Computed values

Within r2SCAN-D4//ωB97X-D3(BJ), electron-impact ion-pair formation from gas-phase GeF(OH)3 yielding GeF(OH)2⁺ and OH⁻ (remark: not checked against measurements) is found to have a thermochemical threshold energy at 0 K of 11.12 eV.
F-atom loss on electron ionization of gaseous C2F3Br (products: CF2CBr⁺ + F + 2 e⁻) (parent molecule: bromotrifluoroethylene) was studied in PBE0-D3(BJ)//ωB97X-D3(BJ) (remark: a ground state's spin is unsure), where its thermochemical threshold energy at 0 K equals 14.18 eV.
Within ωB97M-V//ωB97X-D3(BJ), the gas-phase dissociative electron attachment e⁻ + MgH(iPr) → Mg(iPr) + H⁻ (remark: not checked against measurements) is found to have a thermochemical threshold energy at 0 K of 2.19 eV.
Within ωB97M-V//ωB97X-D3(BJ), the gas-phase ion-pair formation e⁻ + TeH(NEtMe) → Te(NEtMe)⁺ + H⁻ + e⁻ (remark: not checked against measurements; a ground state's spin is unsure; spin-contaminated) is found to have a thermochemical threshold energy at 0 K of 9.16 eV.
the gas-phase dissociative electron attachment e⁻ + GeH2(NMe2)2 → GeH2(NMe2) + NMe2⁻ was studied in PBE0-D3(BJ)//ωB97X-D3(BJ) (remark: not checked against measurements), where its thermochemical threshold energy at 0 K equals 2.42 eV.
electron-impact ion-pair formation from gas-phase CuCl(NH2) giving Cu(NH2)⁺ and Cl⁻ was studied in r2SCAN-D4//ωB97X-D3(BJ) (remark: not checked against measurements; the double hybrid and the other functionals disagree), where its thermochemical threshold energy at 0 K equals 8.35 eV.
the gas-phase dissociative electron attachment e⁻ + HC3N → NCCC + H⁻ (parent molecule: cyanoacetylene) was studied in ωB97M-V//ωB97X-D3(BJ) (remark: not checked against measurements), where its thermochemical threshold energy at 0 K equals 5.16 eV.
Within ωB97M-V//ωB97X-D3(BJ), the gas-phase dissociative electron attachment e⁻ + InMe2(CH2tBu) → InMe2⁻ + CH2tBu (remark: not checked against measurements) is found to have a thermochemical threshold energy at 0 K of 1.42 eV.
Within r2SCAN-D4//ωB97X-D3(BJ), e + ZrF4(AsH3) → AsH3 + ZrF4+ + 2e (dissociative ionization, gas phase) (remark: not checked against measurements) is found to have a thermochemical threshold energy at 0 K of 13.73 eV.
the electron-attachment-induced cleavage of vapor-phase InHCl2 into neutral InHCl and the atomic chlorine anion was studied in CCSD(T)//ωB97X-D3(BJ) (remark: not checked against measurements), where its thermochemical threshold energy at 0 K equals 0.40 eV.
H-atom loss on electron ionization of gaseous YH2 (products: YH⁺ + H + 2 e⁻) was studied in CCSD(T)//ωB97X-D3(BJ) (remark: not checked against measurements), where its thermochemical threshold energy at 0 K equals 8.87 eV.
Within r2SCAN-D4//ωB97X-D3(BJ), the gas-phase dissociative ionization e⁻ + (SiMe2OMe)2O → CH3Si(O)(CH3)OSi(CH3)2OCH3 + CH3⁺ + 2 e⁻ (parent molecule: 1,3-dimethoxytetramethyldisiloxane) (remark: not checked against measurements) is found to have a thermochemical threshold energy at 0 K of 13.77 eV.
the process SiCl(g) + e⁻ → Si⁺(g) + Cl(g) + 2e⁻ was studied in ωB97M-V//ωB97X-D3(BJ) (remark: not checked against measurements), where its thermochemical threshold energy at 0 K equals 12.36 eV.
Within ωB97M-V//ωB97X-D3(BJ), the gas-phase reaction e + CrOCl2 → CrCl2 + O⁺ + 2e (remark: not checked against measurements; unsure, as CCSD(T) disagrees) is found to have a thermochemical threshold energy at 0 K of 18.16 eV.
Within r2SCAN-D4//ωB97X-D3(BJ), the gas-phase reaction e + GaO2 → GaO + O⁺ + 2e (remark: not checked against measurements) is found to have a thermochemical threshold energy at 0 K of 17.04 eV.
Within CCSD(T)//ωB97X-D3(BJ), the OsO2⁻ + F dissociation channel of electron attachment to an isolated OsO2F molecule (remark: not checked against measurements; some of this molecule's thresholds have a large triples correction) is found to have a thermochemical threshold energy at 0 K of 2.06 eV.
e + Ru(C2H4)(CO)4 → C2H4 + Ru(CO)4+ + 2e (dissociative ionization, gas phase) was studied in ωB97M-V//ωB97X-D3(BJ) (remark: not checked against measurements; far from the other functionals), where its thermochemical threshold energy at 0 K equals 8.38 eV.
the gas-phase ion-pair formation e⁻ + ZnCpCl → ZnCp⁺ + Cl⁻ + e⁻ was studied in PBE0-D3(BJ)//ωB97X-D3(BJ) (remark: not checked against measurements), where its thermochemical threshold energy at 0 K equals 8.35 eV.
the gas-phase dissociative ionization e⁻ + IrFCl2 → IrCl2⁺ + F + 2 e⁻ was studied in PBE0-D3(BJ)//ωB97X-D3(BJ) (remark: not checked against measurements), where its thermochemical threshold energy at 0 K equals 12.98 eV.
the gas-phase ion-pair formation e⁻ + PCl2(NEt2) → PCl2⁻ + NEt2⁺ (rearranged) + e⁻ was studied in ωB97M-V//ωB97X-D3(BJ) (remark: not checked against measurements), where its thermochemical threshold energy at 0 K equals 6.59 eV.
Within PBE0-D3(BJ)//ωB97X-D3(BJ), the gas-phase ion-pair formation e⁻ + Al(vinyl)Cl2 → Al(vinyl)Cl⁺ + Cl⁻ + e⁻ (remark: not checked against measurements) is found to have a thermochemical threshold energy at 0 K of 8.52 eV.
the gas-phase dissociative electron attachment e⁻ + Hf(NMe2)3(NEtMe) → Hf(NMe2)2(NEtMe) + NMe2⁻ was studied in PBE0-D3(BJ)//ωB97X-D3(BJ) (remark: not checked against measurements), where its thermochemical threshold energy at 0 K equals 3.58 eV.
Within r2SCAN-D4//ωB97X-D3(BJ), the gas-phase ion-pair formation e⁻ + TaCl2Br → TaClBr⁺ + Cl⁻ + e⁻ (remark: not checked against measurements; a ground state's spin is unsure) is found to have a thermochemical threshold energy at 0 K of 8.84 eV.
Within PBE0-D3(BJ)//ωB97X-D3(BJ), the gas-phase dissociative electron attachment e⁻ + AlMe2(OCH2CF3) → AlMe2 + OCH2CF3⁻ (remark: not checked against measurements) is found to have a thermochemical threshold energy at 0 K of 2.57 eV.
Within r2SCAN-D4//ωB97X-D3(BJ), the gas-phase dissociative ionization e⁻ + Rh(allyl)(CO) → Rh(CO) + allyl⁺ + 2 e⁻ (remark: not checked against measurements) is found to have a thermochemical threshold energy at 0 K of 11.22 eV.
Within PBE0-D3(BJ)//ωB97X-D3(BJ), the gas-phase dissociative ionization e⁻ + Me2S → SMe⁺ + CH3 + 2 e⁻ (parent molecule: dimethyl sulfide) (remark: not checked against measurements) is found to have a thermochemical threshold energy at 0 K of 12.15 eV.
Within B2GP-PLYP-D3(BJ)//ωB97X-D3(BJ), gas-phase NH2⁺ formation via e⁻ + TeCl(NH2) → TeCl + NH2⁺ + 2e⁻ (remark: not checked against measurements) is found to have a thermochemical threshold energy at 0 K of 13.39 eV.
Within CCSD(T)//ωB97X-D3(BJ), the gas-phase dissociative electron attachment e⁻ + TiCpH3 → TiCpH2 + H⁻ (remark: not checked against measurements; some of this molecule's thresholds have a large triples correction) is found to have a thermochemical threshold energy at 0 K of 1.76 eV.
the gas-phase dissociative electron attachment e⁻ + RuMeF2 → RuF2 + CH3⁻ was studied in B2GP-PLYP-D3(BJ)//ωB97X-D3(BJ) (remark: not checked against measurements), where its thermochemical threshold energy at 0 K equals 2.01 eV.
loss of neutral OH on electron ionization of gas-phase In(OH) to leave In⁺ and 2 free electrons was studied in CCSD(T)//ωB97X-D3(BJ) (remark: not checked against measurements), where its thermochemical threshold energy at 0 K equals 9.80 eV.
Within CCSD(T)//ωB97X-D3(BJ), the gas-phase dissociative electron attachment e⁻ + LaCl2(NMe2) → LaCl(NMe2)⁻ + Cl (remark: not checked against measurements) is found to have a thermochemical threshold energy at 0 K of 4.26 eV.
Within B2GP-PLYP-D3(BJ)//ωB97X-D3(BJ), In atom loss on electron ionization of gas-phase In(OAc) (giving rearranged OAc⁺ + 2e⁻) (remark: not checked against measurements) is found to have a thermochemical threshold energy at 0 K of 12.02 eV.